DFT results

crystal  symmetry  system  functional  remark  result
vanadium nitride  Fm-3m  fully relaxed (001)[110] shear deformation  GGA-PBEsol  in r2SCAN the structure is unstable, or nearly so, even before it's strained  Cauchy shear stress τ under 40.2% shear deformation 34.2 GPa; Cauchy shear stress τ under 42% shear deformation 32.9 GPa
MoCp2Cl2 adsorbed on Mo(110) precovered with 11.4 O per nm²  -  1.75 nm² cell  rev-vdW-DF2  the layer has a lower arrangement that the search missed  q_Bader(ads) 0.14 e; ΔWF on adsorption -2.07 eV; harmonic ν_max of the adsorbate 3183 cm^-1
reaction of H3PO4 with Sc(OH)F(H2O)–OSc(OH)2(H2O) (model compound for Sc2O3) that cleaves the Sc–O linkage in aqueous solution  -  3 additional explicit water molecules, 1 M etchant, alternative to the lowest pathway found, incoming group binds to the metal first  ωB97M-V/C-PCM//B3LYP-D4  this method missed its lab check; the metal has fewer neighbors than in many solids, so may react far more easily than its film; the metal may hold too few waters; ωB97M-V's barriers on metals are below measured ones; forms with a further bridge, which can be much lower, were left out  Gibbs free energy barrier at 25 °C (largest rise from the reactants or any preceding minimum) 62.5 kJ/mol
amorphous gallium zinc oxide with an atomic Ga:Zn ratio of 2:1  -  H on metal at interstitial H (charge -1)  LAK on r2SCAN geometries  such values missed their lab check, which had only other elements; a learned potential made the glass; some sites include a lasting rearrangement of the glass; most sites probably have a lower form  mean ²H abs(C_Q), 13 sites bonded to 1 Ga and 1 Zn 0.070 MHz; average absolute quadrupolar coupling constant C_Q of H-2, 3 sites bonded to 2 Zn 0.066 MHz
Al(N(CH3)2)2Cl* → Al(N(CH3)2)2* + Cl* on the Al-terminated D0₂₃ ZrAl3(110) surface  -  -  RPBE//rev-vdW-DF2  -  E_a from the adsorbed reactant 0.24 eV; energy of the activated complex relative to the reactant in the gas phase -1.27 eV
β-Ga2O3  C2/m  Be on Ga's site, on the Ga site with 4 O neighbours at a mean 1.84 Å, net spin 1 μB at charge 0 and 0 μB at charge -1  r2SCAN + one-dimensional multiphonon theory with HSE06 coupling  the host also self-traps holes; from an extrapolated curve; near or past the s-wave limit, so it only shows fast capture; such values missed their lab check badly, and real capture can be far faster  hole trapping cross-section at 300 K, direct multiphonon mechanism, trap charge -1 before capture 4.6e-13 cm²
C-site vacancy in the interface region of SiO2 on a 4H-SiC(11-20) substrate  -  in 4H-SiC, 0.7 Å from interface 1, site coordinated by 4 Si  HSE  one site in one model  net spin moment, q = +2 0.00 μB; shortest Si-Si distance across the vacancy in charge state +2 2.32 Å
restructured bare β-Si3N4(0001) surface  -  one impact of a neutral 35 eV Ar atom, at normal incidence, aim 0.1 Å from the highest Si, passing 0.10 Å from Si 0.6 Å beneath the top and 1.66 Å from N at the top, slab at T = 0 K  r2SCAN molecular dynamics  not checked against measurements; one trajectory, not a mean  kinetic energy E_k of Ar after scattering from the surface 2.16 eV; fraction of incident energy retained by the reflected Ar 6.2 %; angle of emergence of the backscattered Ar from the normal 18 degrees; deflection angle of the reflected Ar from its incoming direction 162 degrees
4H-silicon carbide  -  (Mg_Si–Mg_Si) defect complex, ground-state structure at each charge state q  HSE  the spin is unsure; not checked against measurements  V_rel (q = 0) 15.0 Å³; slope of the defect formation energy versus biaxial strain in the (001) plane (tensile positive) for charge state 0 -431 meV/%; minimum ∂E_form/∂ε over orientations, uniaxial tension along [100] with lateral relaxation, charge state 0 -200 meV/%; strain sensitivity of the defect formation energy under [100] uniaxial tensile stress, signed maximum over orientations (q = 0) -156 meV/%
monoclinic hafnium oxide  -  (Y_Hf–Nb_Hf) defect complex, ground-state structure at each charge state q  HSEsol  not checked against measurements  relaxation volume (charge state -1, electron reservoir at the VBM) 6.4 Å³; V_rel (q = -1, E_F = CBM) 4.6 Å³
As_Ga centre near the interface of Al2O3-capped In0.5Ga0.5As(110)  -  0.9 Å into the In0.5Ga0.5As from interface 2, the lower (110) face of In0.5Ga0.5As against Al2O3, at a site bonded to 3 As + 1 O, Fermi level at the VBM of In0.5Ga0.5As, against grey As and α-Ga  HSE  one site in one model; includes a wider rearrangement of the stack; not converged with the cell's size; a hybrid's energy for a metal is a doubtful reference; not checked against measurements  defect formation energy in charge state -1 1.79 eV
HCOOH* → CHOH* + O* step on an Rh(111) slab with 2.5 Me-amd per nm² already adsorbed  -  1.57 nm² cell, Me-amd: N,N'-dimethylacetamidinate  optB88-vdW//rev-vdW-DF2  not checked against measurements  reaction energy at infinite separation of the adsorbed species 0.26 eV
amorphous gallium zinc oxide with an atomic Ga:Zn ratio of 1:5  -  Zn atom (bonded to 4 O; 2.37 Å from the defect) at an O vacancy holding two H (charge +2; as one H on metal and a hydroxyl; the missing O was bonded to 2 Ga and 1 Zn; nearest metals Ga at 1.7 Å, Zn at 2.0 Å, Ga at 2.9 Å, Zn at 3.0 Å and Ga at 3.3 Å)  r²SCAN  not checked against measurements; a learned potential made the glass; without the cell's charged background, about 0.2 eV higher per unit of positive charge; with the core hole its sign may differ  initial-state Zn 1s core-level binding energy shift relative to the Zn average in the defect-free film 0.04 eV; initial-state ΔBE(Zn 1s) vs. the same atom without the defect 0.60 eV
zinc-blende InP  F-43m  C on In's site, charge -1, C relaxed off the site, no free-carrier scattering, 1e20 defects/cm³  r2SCAN + T-matrix and Boltzmann transport  this method missed its lab check on dopants that give free carriers; rough, as its electronic state depends on the k-points  mean phonon-defect scattering rate τ⁻¹ at 0.5 THz from the mass perturbation V_M alone 0.039 ns⁻¹; mean phonon-defect scattering rate τ⁻¹ at 1 THz from the mass perturbation V_M alone 0.68 ns⁻¹; mean phonon-defect scattering rate τ⁻¹ at 1.5 THz from the mass perturbation V_M alone 4.1 ns⁻¹; mean phonon-defect scattering rate τ⁻¹ at 2 THz from the mass perturbation V_M alone 17 ns⁻¹; mean phonon-defect scattering rate τ⁻¹ at 3 THz from the mass perturbation V_M alone 95 ns⁻¹
isolated slab with 5 metal-atom layers built from bulk Fm-3m ZrO2 in the (111) orientation  -  2 H2O adsorbed on each surface per 45 Å² cell  r2SCAN+rVV10  not checked against measurements; the film left that phase as it relaxed, and what it became depends on the search  mean bond length of surface oxygen with 3 cation neighbours 2.14 Å; average Bader charge of 3-fold coordinated surface O -1.33 e; mean bond length of surface oxygen with 4 cation neighbours 2.26 Å; average Bader charge of 4-fold coordinated surface O -1.35 e; mean cation–OH bond distance for 1-fold coordinated OH at the surface 2.01 Å; avg. OH Bader charge (at the surface, bound to 1 cation) -0.65 e
hydrogen-terminated germanium (111) surface with a single hydrogen atom on every outermost germanium atom  -  ordered monolayer of the alkyne C14H26 (Ge-H* + R-C≡CH → Ge-CH=CHR*, R = dodecyl)  rev-vdW-DF2  not checked against measurements; a small difference, which magnifies errors  reaction energy ΔE_r per molecule inserted into the monolayer (from 3.61 to 4.81 molecules/nm², negative if downhill) -3.1 eV